DFT results

Compound; System; Theory; Remark; Base-10 logarithm of the equilibrium fractional coverage of the intact adsorbate at 250 °C, without reactions
(101) face of α-cristobalite (SiO2) bearing 4.9 single silanol groups per square nanometer; bis(ethylbenzene)molybdenum adsorbed, A = 1.63 nm², P = 10 Pa; transition-state theory on HSE06-D3(BJ)//r2SCAN+rVV10; not checked against measurements; -4.3